DFT results

ordered GeS0.5Se0.5, two-dimensional crystal, +2% in-plane biaxial strain / SevenNet-l3i5 (machine-learned potential) / strain energy: 3.749 meV atom⁻¹ / average in-plane stress σ2D (+ tensile, − compressive): 0.688 N/m
alpha-LiAlO2 (R-3m), +1% equibiaxial strain in (0001) / SevenNet-0 (machine-learned potential) / strain energy: 2.138 meV atom⁻¹ / half-trace of the in-plane stress tensor (compression negative): 4.032 GPa
TiO2(B), uniaxially strained by -1% along [010] / PBE / strain energy: 0.926 meV atom⁻¹ / applied uniaxial stress (σ > 0 for tension): -2.266 GPa
ordered GaTe0.25Se0.75 (P3m1), +1.6% equibiaxial strain in (0001) / PBE+D3(BJ) / strain energy: 4.048 meV atom⁻¹ / half-trace of the in-plane stress tensor (compression negative): 1.517 GPa
Mg6LuSc (P-6m2), [11-20], [0001] shear strain component = +3.6% / PET-OMAD-S (machine-learned potential) / strain energy: 1.958 meV atom⁻¹ / shear stress σs: 0.767 GPa
InGaAsSb (Pmm2), -2.4% biaxial strain in the (100) plane / PET-MAD-S 1.6 (machine-learned potential) / strain energy: 11.43 meV atom⁻¹ / half-trace of the in-plane stress tensor (compression negative): -2.695 GPa
MgZn2Te3 (P3m1), +0.8% equibiaxial strain in (11-20) / r²SCAN / strain energy: 0.886 meV atom⁻¹ / half-trace of the in-plane stress tensor (compression negative): 0.659 GPa
CaMgCd2Cl8 (P2/m), +3.38% shear strain between [010] and [100] / MACE-MPA-0+D3(BJ) (machine-learned potential) / strain energy: 1.471 meV atom⁻¹ / shear stress σs: 0.574 GPa
Ge2Sb2Se2Te3 (Cm), +1.5% equibiaxial strain in (001) / MACE-MPA-0 (machine-learned potential) / strain energy: 2.972 meV atom⁻¹ / half-trace of the in-plane stress tensor (compression negative): 0.998 GPa
K4CdP2 (R-3m), uniaxially strained by +0.8% along [11-20] / PBEsol / strain energy: 0.179 meV atom⁻¹ / applied uniaxial stress (σ > 0 for tension): 0.204 GPa
Al2NP (P3m1), (0001) in-plane biaxial strain of +2%, no out-of-plane cell relaxation / LDA / strain energy: 9.243 meV atom⁻¹ / half-trace of the in-plane stress tensor (compression negative): 5.123 GPa
GaAlNP (Pmm2), uniaxially strained by -1% along [100] / LDA (remark: doubtful: it includes the strain energy of another functional's geometry) / strain energy: -1.746 meV atom⁻¹
Si4C3Ge (Amm2), +2.4% strain along [010], no Poisson relaxation / SevenNet-0 (machine-learned potential) / strain energy: 5.691 meV atom⁻¹ / applied uniaxial stress (σ > 0 for tension): 5.895 GPa
Hf2ZrTiN4 (P2/m), (001) in-plane biaxial strain of -1.5%, no out-of-plane cell relaxation / PET-OMat-S (machine-learned potential) / strain energy: 9.254 meV atom⁻¹ / half-trace of the in-plane stress tensor (compression negative): -9.052 GPa
wurtzite AlN (P63mc), +3% biaxial strain in the (0001) plane, other dimensions held / r²SCAN+D4 / strain energy: 30.05 meV atom⁻¹ / half-trace of the in-plane stress tensor (compression negative): 14.59 GPa
BiSbSe2Te, sheet, -2% biaxial strain in its plane / PBEsol / strain energy: 6.900 meV atom⁻¹ / average in-plane stress σ2D (+ tensile, − compressive): -1.818 N/m
WPdSi (Pnma), -1% biaxial strain in the (001) plane / PET-MAD-S 1.6 (machine-learned potential) (remark: doubtful: it relaxed to a cell whose proportions differ from the given one's by over 8%) / strain energy: 2.282 meV atom⁻¹ / half-trace of the in-plane stress tensor (compression negative): -2.510 GPa
ordered Ge1.5Si1.5N4 (Imm2), (001) in-plane biaxial strain of +3%, no out-of-plane cell relaxation / PET-MAD-S 1.6 (machine-learned potential) / strain energy: 29.70 meV atom⁻¹ / half-trace of the in-plane stress tensor (compression negative): 16.33 GPa
Bi3Te2Se (P3m1), +0.5% equibiaxial strain in (0001) / PBE+D3(BJ) / strain energy: 0.347 meV atom⁻¹ / half-trace of the in-plane stress tensor (compression negative): 0.337 GPa
delafossite CuRhO2 (R-3m), uniaxially strained by -1.6% along [1-100] / PET-OMAD-S (machine-learned potential) / strain energy: 1.044 meV atom⁻¹ / applied uniaxial stress (σ > 0 for tension): -1.824 GPa
19H-SiC, -1% equibiaxial strain in (10-10) / Vashishta (force field) / strain energy: 2.822 meV atom⁻¹ / half-trace of the in-plane stress tensor (compression negative): -4.399 GPa
B2NP (Cm), +1.2% uniaxial strain along [001] / SevenNet-0+D3(BJ) (machine-learned potential) / strain energy: 1.061 meV atom⁻¹ / applied uniaxial stress (σ > 0 for tension): 3.050 GPa
epsilon-FeSi (P213), -1% equibiaxial strain in (111) / LDA / strain energy: 3.581 meV atom⁻¹ / half-trace of the in-plane stress tensor (compression negative): -5.519 GPa
CrZrCN (R3m), (0001) in-plane biaxial strain of -1.5%, no out-of-plane cell relaxation / r²SCAN+rVV10 (remark: not the ground state; doubtful) / strain energy: 9.987 meV atom⁻¹ / half-trace of the in-plane stress tensor (compression negative): -9.683 GPa